{"formula": "Ir2CoAl3 intermetallic", "sg": "P4/mmm", "xc": "optB88-vdW", "formation energy [eV per atom]": -0.88}
{"formula": "stannite CdCu2SiTe4", "xc": "PET-OMAD-S (machine-learned potential)", "elastic constant C44 [GPa]": 28.16, "Poisson's ratio (Hill average)": 0.334, "longitudinal speed of sound in a polycrystal [km/s]": 3.683, "transverse speed of sound in a polycrystal [km/s]": 1.839, "elastic Debye temperature [K]": 203.6}
{"formula": "ordered InP0.4As0.6", "sg": "C2", "xc": "SevenNet-0 (machine-learned potential)", "formation energy [eV per atom]": -0.22}
{"formula": "ordered Si0.5Sn0.5", "sg": "Pmma", "case": "at 4 GPa", "xc": "DFT (r2SCAN)", "lattice constant a [Å]": 4.100, "lattice constant b [Å]": 4.182, "lattice constant c [Å]": 5.947, "density [g/cm³]": 4.782, "mean distance to the nearest neighbour [Å]": 2.472, "shortest distance from Si to its first shell of neighbours [Å]": 2.391}
{"formula": "D03 AlCu3", "xc": "BLYP", "density of states within about 0.2 eV of the Fermi level [states/eV per atom]": 0.271, "mean Fermi velocity [10⁵ m/s]": 12.04}
{"formula": "Hf2TaIrO8", "sg": "Cmm2", "xc": "HSEsol", "calculated band gap [eV]": 2.19}
{"formula": "titanium rhodium copper silicide (TiRhCuSi2)", "sg": "I-4m2", "xc": "revTPSS", "density of states within about 0.2 eV of the Fermi level [states/eV per atom]": 0.419}
{"formula": "gallium antimonide (GaSb)", "sg": "R-3m", "case": "-1% uniaxial strain along [0001]", "xc": "PET-MAD-S 1.6 (machine-learned potential)", "volume [Å³ per atom]": 28.9}
{"formula": "strontium scandium antimonide (SrScSb)", "sg": "P4/nmm", "xc": "hybrid DFT (HSE06)", "calculated band gap [eV]": 0.00}
{"formula": "Mg4VPAs6", "sg": "Cm", "xc": "DFT (PBEsol)", "volume [Å³ per atom]": 24.5}
{"formula": "TaRbSCl4", "sg": "C2", "case": "+2% biaxial strain in the (010) plane, other dimensions held", "xc": "DFT (r2SCAN)", "energy relative to the unstrained cell [meV/atom]": 1.779, "mean in-plane stress, positive in tension [GPa]": 0.458}
{"formula": "francium lithium sulfide (FrLi3S2)", "sg": "P-3m1", "xc": "DFT (PBEsol)", "bulk modulus [GPa]": 8}